Simulation summary

When SrCaAg2P2 [P-3m1, trigonal] is calculated with r²SCAN (remark: doubtful), the conduction-band effective mass is 0.98 m_0.

When CsInH4 [F-43m, cubic] is calculated with PBEsol, the conduction-band effective mass is 0.60 m_0.

We ran LDA on LiTlBr2 [Cmcm, orthorhombic] and found that its conduction-band effective mass is 0.44 m_0.

We ran PBEsol+D3(BJ)+U on CuAgCdSnS4 [I-4, tetragonal] and found that its conduction-band effective mass is 0.07 m_0.